According to LAK on r2SCAN geometries, an In atom (bonded to 6 O at 2.18 to 2.29 Å) in amorphous In2O3 (defect-free, quenched sample 5) (remark: such values missed their lab check, which had only other elements; a learned potential made the glass) has a C_Q (e²qQ/h) of ¹¹⁵In of 171 MHz.
According to r2SCAN with semicore states, an O atom (bonded to 3 Ga at 1.85 to 2.01 Å) in a-GaZnO (Ga:Zn = 5:1) (defect-free, melt-quenched sample 8) (remark: such values missed their lab check; a learned potential made the glass) has a ¹⁷O QCC (C_Q) of 5.67 MHz.
At the PBEsol on r2SCAN geometries level, Cr_Ti in titanium monosilicide (TiSi) in Pnma (Δμi ≤ 0 and vacancy E_f ≥ 0 as the only bounds on the rich limits, no limits from other compounds) (remark: not checked against measurements) shows a defect formation energy of dissolved Cr, Ti-rich chemical potentials, bulk Cr reference of 1.85 eV and a defect formation energy of dissolved Cr, Si-rich chemical potentials, bulk Cr reference of 0.14 eV.
According to r2SCAN with a full core hole, an O atom (neighbours Ga at 1.90 Å (which has 4 O), Ga at 1.94 Å (4 O), Zn at 2.00 Å (4 O); 1.95 Å from the defect) at an O vacancy (charge +2; the missing O was bonded to 2 Ga and 1 Zn; nearest metals Zn at 1.8 Å, Ga at 2.1 Å, Ga at 2.6 Å, Zn at 3.0 Å and Ga at 3.3 Å) in a-GaZnO (Ga:Zn = 2:1) (broadened by 1 eV, energy scale aligned to the experimental peak of ZnO) (remark: such values missed their lab check; a learned potential made the glass) has an oxygen K-edge XAS onset (0.25 Mb cross-section threshold) of 532.48 eV, an intensity-weighted mean energy of the O K-edge absorption (528–548 eV) of 538.47 eV, an energy of the 1st of 2 peaks in the oxygen K-edge X-ray absorption spectrum of 534.0 eV and an O K-edge absorption peak energy (2nd of 2 peaks) of 542.6 eV.
At the rev-vdW-DF2 level, the reaction Ru(C2H5)Cp(CO)2* → Ru(C2H5)(CO)2* + (Cp)* on Ru(0001) precovered with 1.3 (Cp) per nm² (surface cell area 1.59 nm²) (remark: this method missed its lab check on clean surfaces' barriers; no saddle, and the path may rise further) shows an activation energy along the proposed path, from the adsorbed reactant of 0.18 eV and an E_max of the proposed path vs. gas-phase reactant of -2.56 eV.
At the DD-PBE0 level, interstitial H in non-crystalline In-La oxide of metal ratio In:La = 5:1 (remark: a learned potential made the glass; not checked against measurements; some of its traps are shallow in r2SCAN, and may ionise in a larger cell) shows a site-to-site standard deviation of the energy difference between the OH configuration with two adjacent trapped electrons and the hydride configuration (q = -1) of 0.29 eV.
At the harmonic transition-state theory on RPBE//rev-vdW-DF2 level, the reaction Ru(C2H5)F4* → Ru(C2H4)F4* + H* on Al/Ru-terminated RuAl(110) shows a log10(k1/s⁻¹), forward step, T = 200 °C of -0.1, a log10(k1/s⁻¹), forward step, T = 300 °C of 2.1, a log10(k1/s⁻¹), forward step, T = 400 °C of 3.7 and a log10 of the reverse rate constant in s⁻¹ at 300 °C, per site at unit coverages of -0.8.
According to BEEF-vdW on rescaled rev-vdW-DF2 geometries, atomic C on the Si-terminated C49-TiSi2(021) surface (axes a < c < b, 1.2 C atoms/nm², most stable site) (remark: the same calculation in rev-vdW-DF2 missed its lab check on pure metals; the real surface would probably be partly covered by its own adatoms) has a reaction energy ΔE for CH4(g) + * → C* + 2 H2(g) (negative if exothermic) of 1.37 eV.
According to DD-r2SCAN, Ag on Ga's site in zinc-blende GaP in F-43m (net spin 3 μB at charge +1 and 2 μB at charge 0) (remark: the spin is unsure; such barriers missed their lab check, and real ones can be far lower) has a classical activation energy for hole capture at charge 0, from the CC diagram of 0.01 eV and a Marcus-theory energy barrier to hole capture, initial charge 0 of 0.01 eV.
According to optB88-vdW//rev-vdW-DF2, Al(CH3)2ClF* + ZrF3* → Zr(CH3)F3* + Al(CH3)ClF* on the Al-terminated (110) surface of D0₂₃ ZrAl3 (remark: the same calculation in rev-vdW-DF2 missed its lab check; the saddle is only one stage's, and another may be higher; the barrier may be too low, as DFT didn't follow the whole path; DFT didn't follow the whole path) has an E_act vs. separately adsorbed reactants of 0.93 eV.
According to rev-vdW-DF2, the reaction SiH2Cl2* → SiH2Cl* + Cl* on Ni-terminated δ-Ni2Si(100) (axes b < a < c) precovered with 5.7 Cl per nm² (surface cell area 1.05 nm²) (remark: this method missed its lab check on clean surfaces' barriers; the layer rearranges into a higher form than its reference, and a lower one may exist; the barrier may be too high, as the path starts above the reactants' lowest state) has a transition-state energy relative to the adsorbed reactant of 0.74 eV.
At the HSE06 ΔSCF on r2SCAN+rVV10 geometries level, an O atom (in C2H6ClO3Si; bonded to 2 O) of the adsorbed product of the step O-SiMe2Cl* + O3 → O-SiMeCl(OOOMe)* (earlier: SiMe2Cl2 binds at O-H and loses Cl as HCl) on (101) surface of α-cristobalite SiO2 with a single-silanol density of 4.9 nm⁻² (adsorbed at an areal density of 0.61/nm²) (remark: its lab check passed, but had no case like this; the product may have lower forms; less sure, as electrons probably drifted into a level that the hole pulls down) shows an EB(O 1s) (adsorbate-free surface E_vac = 0, calibrated to one experimental line) of 541.08 eV and an EB(O 1s) − EB(substrate O 1s) of 3.13 eV.